formula, symmetry, system, theory, remark, result
Ir2PtNiAl4, P4mm, "(110) surface, 6.2 Å film", DFT (PBEsol), -, computed E_gap 0.00 eV
trigonal GeSi3C3Sn, No. 156, "Si_Ge× center (site 1 of 2), relative to the pure elements, supercell of 48 atoms", DFT (PBEsol), -, ΔE_f -0.27 eV
Sc6WSb2, P31m, "neutral Sc vacancy (11-fold site), 27-atom cell, from the pure elements", AM05, doubtful: it includes the strain energy of another functional's geometry, ΔE_f 2.87 eV
Zr3Se4Te2, -, "V_Se× center (site 1 of 2) in a sheet, 27-atom host supercell", HISS, -, computed largest E_g near the Fermi energy 0.857 eV
Bi2Al4O9, Pbam, "Sb substituting for Bi, 1 in 4", DFT (PBEsol), -, substitutional energy -0.20 eV
orthorhombic Rb2Mg3GeP4, No. 21, "He_i× center, relative to the pure elements, supercell of 30 atoms", SCAN, doubtful: it includes the strain energy of another functional's geometry, ΔE_f 0.44 eV
orthorhombic TiFeSi, No. 62, -, hybrid DFT (HSE06), doubtful, computed E_gap 0.32 eV
cubic NiZnAs, No. 216, "Co_Ni center, substituted fraction x = 1/8", DFT (PBEsol), -, substitutional energy 0.46 eV